| Crystal | Symmetry | Method | Result |
|---|---|---|---|
| Nb2CuSi2 | C2/m, No. 12 | DFT (r2SCAN) | closest Cu–Si contact distance 2.25 Å; closest Nb–Si contact distance 2.62 Å |
| NbIr2 | I41/amd, No. 141 | DFT (r2SCAN) | closest Nb–Ir contact distance 2.70 Å |
| Y3Te2Se | I4/mmm, No. 139 | r2SCAN+rVV10 | closest Y–Se contact distance 2.73 Å; closest Y–Te contact distance 3.02 Å |
| NaTl3Ce2S6 | C2/m, No. 12 | r2SCAN+rVV10 | closest Ce–S contact distance 2.71 Å; closest Na–S contact distance 2.88 Å; closest Tl–S contact distance 3.12 Å |
| K2MnIn2O6 | C2/m, No. 12 | r2SCAN+U | closest Mn–O contact distance 1.94 Å; closest In–O contact distance 2.18 Å; closest K–O contact distance 2.68 Å |
| C18H24CuN2O16S2 | P-1, No. 2 | r2SCAN+rVV10 | closest H–O contact distance 0.97 Å; closest N–H contact distance 1.02 Å; closest H–C contact distance 1.08 Å; closest C–O contact distance 1.23 Å; first-neighbor distance r(C–C) 1.39 Å; closest O–S contact distance 1.44 Å |
| Sr3Au2In7 | R-3m, No. 166 | DFT (r2SCAN) | closest Au–In contact distance 2.83 Å; first-neighbor distance r(In–In) 3.03 Å; closest Sr–Au contact distance 3.59 Å; closest Sr–In contact distance 3.62 Å |
| CoRuAl2 | P4/mmm, No. 123 | DFT (r2SCAN) | closest Co–Al contact distance 2.53 Å; closest Ru–Al contact distance 2.53 Å |
| La6RhIr2 | C2/c, No. 15 | DFT (r2SCAN) | closest La–Ir contact distance 2.79 Å; closest La–Rh contact distance 2.79 Å |
| Mg3Ir2Ga7 | C2/c, No. 15 | DFT (r2SCAN) | closest Ir–Ga contact distance 2.45 Å; closest Mg–Ir contact distance 2.68 Å |
| KTi2Cl7 | P21/m, No. 11 | r2SCAN+U+rVV10 | closest Ti–Cl contact distance 2.27 Å; closest K–Cl contact distance 3.39 Å |
| Ni3(PO4)2 | Cmce, No. 64 | r2SCAN+U | closest P–O contact distance 1.54 Å; closest Ni–O contact distance 2.00 Å |
| Ir2MnGa | P4/mmm, No. 123 | DFT (r2SCAN) | closest Ir–Ga contact distance 2.60 Å; closest Ir–Mn contact distance 2.65 Å |
| K8O3I2 | C2/m, No. 12 | r2SCAN+rVV10 | closest K–O contact distance 2.55 Å; closest K–I contact distance 3.46 Å |
| CrIrSe4 | P21/c, No. 14 | DFT (r2SCAN) | closest Cr–Se contact distance 2.48 Å; closest Ir–Se contact distance 2.50 Å |
| RbSb2O4(PO4) | C2/c, No. 15 | DFT (r2SCAN) | closest P–O contact distance 1.52 Å; closest Sb–O contact distance 1.93 Å; closest Rb–O contact distance 2.86 Å |
| AgTe | C2/m, No. 12 | r2SCAN+rVV10 | closest Ag–Te contact distance 2.80 Å |
| Ag5Cl2F3 | C2/m, No. 12 | DFT (r2SCAN) | closest Ag–F contact distance 2.39 Å; closest Ag–Cl contact distance 2.67 Å |
| CuTa2O6 | C2/m, No. 12 | r2SCAN+U | closest Ta–O contact distance 1.80 Å; closest Cu–O contact distance 1.90 Å |
| Sc9Hf2Zr | P4/mmm, No. 123 | DFT (r2SCAN) | closest Sc–Hf contact distance 3.20 Å; first-neighbor distance r(Sc–Sc) 3.20 Å; closest Sc–Zr contact distance 3.23 Å |
| Ti8Sn2Bi | C2/m, No. 12 | DFT (r2SCAN) | first-neighbor distance r(Ti–Ti) 2.77 Å; closest Ti–Sn contact distance 2.79 Å; closest Ti–Bi contact distance 2.85 Å |
| Ti2MnSi2 | P4/mbm, No. 127 | DFT (r2SCAN) | first-neighbor distance r(Si–Si) 2.35 Å; closest Mn–Si contact distance 2.49 Å; closest Ti–Si contact distance 2.53 Å |
| Rb2In3Br8 | C2/m, No. 12 | r2SCAN+rVV10 | closest In–Br contact distance 2.64 Å; closest Rb–Br contact distance 3.30 Å |
| ScPtGaGe | Cmc21, No. 36 | DFT (r2SCAN) | closest Ga–Ge contact distance 2.55 Å; closest Pt–Ge contact distance 2.56 Å; closest Sc–Pt contact distance 2.81 Å |
| RbCeTeCl2 | Cmcm, No. 63 | r2SCAN+rVV10 | closest Ce–Cl contact distance 2.71 Å; closest Ce–Te contact distance 3.23 Å; closest Rb–Cl contact distance 3.24 Å |
| MgZn | Pmma | DFT (r2SCAN) | closest Mg–Zn contact distance 2.81 Å |
| Ba2OS | Pnma, No. 62 | r2SCAN+rVV10 | closest Ba–O contact distance 2.50 Å; closest Ba–S contact distance 3.02 Å |
| Ca11Ga7 | Fm-3m, No. 225 | DFT (r2SCAN) | first-neighbor distance r(Ga–Ga) 2.66 Å; closest Ca–Ga contact distance 3.11 Å; first-neighbor distance r(Ca–Ca) 3.60 Å |
| C10H8AuCl2N3O3 | C2/c | r2SCAN+rVV10 | closest C–H contact distance 1.08 Å; closest O–N contact distance 1.25 Å; closest C–N contact distance 1.34 Å; closest Au–N contact distance 2.04 Å; closest Au–Cl contact distance 2.28 Å |
| NaBi2USe6 | R3, No. 146 | r2SCAN+rVV10 | closest U–Se contact distance 2.75 Å; closest Na–Se contact distance 2.87 Å; closest Bi–Se contact distance 2.90 Å |
| Chevrel-phase SnMo6S8 | - | DFT (r2SCAN) | closest Mo–S contact distance 2.40 Å; closest Sn–S contact distance 2.76 Å |
| Ti8O2N3 | C2/m, No. 12 | DFT (r2SCAN) | closest Ti–N contact distance 2.06 Å; closest Ti–O contact distance 2.11 Å |